Calculated properties

We ran MACE-MPA-0 (machine-learned potential) on trigonal Au3PdSb6 [P3m1] and found that its lowest Γ-point phonon frequency excluding acoustic modes (imaginary reported as negative) is 12.41 1/cm.
When orthorhombic C4Ge4NbSi6Sn [Amm2] is calculated with PET-OMAD-S (machine-learned potential), the lowest Γ-point phonon frequency excluding acoustic modes (imaginary reported as negative) is -135.2 1/cm.
We ran PET-OMat-S (machine-learned potential) on orthorhombic Pd7PtRe [Imm2] and found that its lowest Γ-point phonon frequency excluding acoustic modes (imaginary reported as negative) is 98.58 1/cm.
When tetragonal AgCoTi2 [I4/mmm] is calculated with PET-OMat-S (machine-learned potential), the lowest Γ-point phonon frequency excluding acoustic modes (imaginary reported as negative) is 105.6 1/cm.
We ran EAM (force field) on orthorhombic Co5PtTaTi [Pmm2] and found that its lowest Γ-point phonon frequency excluding acoustic modes (imaginary reported as negative) is 96.59 1/cm.
When monoclinic Al2InN2Sb [Cm] is calculated with HSE, the lowest Γ-point phonon frequency excluding acoustic modes (imaginary reported as negative) is 63.78 1/cm.
When orthorhombic Cu2Ni2Ru [Imm2] is calculated with MACE-MPA-0 (machine-learned potential), the lowest Γ-point phonon frequency excluding acoustic modes (imaginary reported as negative) is 89.56 1/cm.
When LiSbF6 [Fm-3m] is calculated with SevenNet-l3i5 (machine-learned potential), the lowest Γ-point phonon frequency excluding acoustic modes (imaginary reported as negative) is -41.93 1/cm.
When Mg2CdZn2Se5 [I-4m2] is calculated with WC, the lowest Γ-point phonon frequency excluding acoustic modes (imaginary reported as negative) is 31.28 1/cm.
We ran HSE06+D3(BJ) on Ca2N [R-3m] and found that its lowest Γ-point phonon frequency excluding acoustic modes (imaginary reported as negative) is 180.6 1/cm.
We ran PET-OMat-S (machine-learned potential) on orthorhombic GePtSi [Pnma] (remark: doubtful: it relaxed to a cell whose proportions differ from the given one's by over 8%) and found that its lowest Γ-point phonon frequency excluding acoustic modes (imaginary reported as negative) is 27.75 1/cm.
When Sc4RuPd2Zn [R-3m] is calculated with PET-OMat-S (machine-learned potential), the lowest Γ-point phonon frequency excluding acoustic modes (imaginary reported as negative) is 82.45 1/cm.
When monoclinic C2Cu2N2SSe [Pm] is calculated with PET-MAD-S 1.6 (machine-learned potential), the lowest Γ-point phonon frequency excluding acoustic modes (imaginary reported as negative) is 52.01 1/cm.
When rhombohedral In4PSb3 [R3m] is calculated with PET-OMat-S (machine-learned potential), the lowest Γ-point phonon frequency excluding acoustic modes (imaginary reported as negative) is 22.91 1/cm.
We ran r2SCAN+D3(BJ) on monoclinic C4F12O5Sb2 [C2/c] (under 1 GPa) and found that its lowest Γ-point phonon frequency excluding acoustic modes (imaginary reported as negative) is 35.10 1/cm.
We ran GGA-PBEsol on cubic BiHf6In [Pm-3] and found that its lowest Γ-point phonon frequency excluding acoustic modes (imaginary reported as negative) is 60.19 1/cm.
When rhombohedral AlInTe6Zn3 [R3] is calculated with PET-OMat-S (machine-learned potential), the lowest Γ-point phonon frequency excluding acoustic modes (imaginary reported as negative) is 37.69 1/cm.
We ran MACE-MPA-0 (machine-learned potential) on rhombohedral Co2Ni2RuSi10 [R3m] and found that its lowest Γ-point phonon frequency excluding acoustic modes (imaginary reported as negative) is 55.52 1/cm.
We ran r²SCAN on cubic Au2Pb [Fd-3m] (-1.5% (001) biaxial strain, out-of-plane dimension fixed) and found that its lowest Γ-point phonon frequency excluding acoustic modes (imaginary reported as negative) is -30.14 1/cm.
We ran MACE-MPA-0 (machine-learned potential) on monoclinic CoMo4Ni3Si4 [Pm] and found that its lowest Γ-point phonon frequency excluding acoustic modes (imaginary reported as negative) is 118.7 1/cm.
When hexagonal AgAuK2S2 [P-6m2] is calculated with MACE-MPA-0 (machine-learned potential), the lowest Γ-point phonon frequency excluding acoustic modes (imaginary reported as negative) is 41.78 1/cm.
When hexagonal FeGa6Ge2 [P-62m] is calculated with r²SCAN, the lowest Γ-point phonon frequency excluding acoustic modes (imaginary reported as negative) is 47.94 1/cm.
We ran PET-OMAD-S (machine-learned potential) on Ga4Al3Sb2As5 [Imm2] and found that its lowest Γ-point phonon frequency excluding acoustic modes (imaginary reported as negative) is 42.04 1/cm.
When tetragonal CaFeOsP2 [I-4m2] is calculated with MACE-MPA-0 (machine-learned potential), the lowest Γ-point phonon frequency excluding acoustic modes (imaginary reported as negative) is 133.6 1/cm.